Simulation summary

compound  case  theory  remark  result
Ru(0001), with a quarter layer of O in hcp hollows (2×2)  C atom (bonded to 3 H and C; one of 3 alike) of intact adsorbed tBuCOOH, coverage 0.99 per nm²  r2SCAN ΔSCF on r2SCAN+rVV10 geometries  not checked against measurements  initial-state part of the C 1s shift (relative to C bonded to 3 H and C in gaseous tBuCOOH, after adding the adsorbate-free surface's work function) 1.05 eV
AlN with dual cation substitution by Mg (16.7%) and Ta (8.33%) in the layered-hexagonal (h-BN-type) phase, layers held planar  in-plane cell vectors of the wurtzite phase's (0001) plane scaled by +2% biaxial strain, one special quasi-random Al36Mg8Ta4N48 cell  PBEsol  not checked against measurements  lattice constant a 3.252 Å; lattice constant c 4.337 Å
amorphous InGaZnO4 of low density (5.24 g/cm³)  H atom (neighbours In at 1.79 Å (which has 4 O), In at 2.14 Å (5 O); nearest O at 2.62 and 2.77 Å) at an O vacancy holding two H (charge +1; as two H on metals; the missing O was bonded to 2 In and 2 Zn; nearest metals In at 2.0 Å, In at 2.2 Å, Zn at 2.2 Å, Zn at 2.3 Å and Ga at 3.4 Å)  r2SCAN  a learned potential made the glass; this form is never the stable one in HSE06  isotropic ¹H hyperfine coupling 2 MHz; principal ¹H hyperfine value (smallest in size) 0.2 MHz; principal ¹H hyperfine value (middle in size) 0.9 MHz; principal ¹H hyperfine value (largest in size) 4.8 MHz
amorphous In-Ga-Zn oxide (In:Ga:Zn = 3:1:1)  Ga atom (bonded to 4 O; 2.69 Å from the defect) at an O vacancy holding two H (charge +2; as one H on metal and a hydroxyl; the missing O was bonded to 2 In and 2 Zn; nearest metals In at 2.0 Å, Zn at 2.2 Å, In at 2.4 Å, Zn at 2.7 Å and Zn at 3.1 Å)  LAK on r2SCAN geometries  such values missed their lab check; a learned potential made the glass  quadrupole coupling C_Q of ⁷¹Ga 18.1 MHz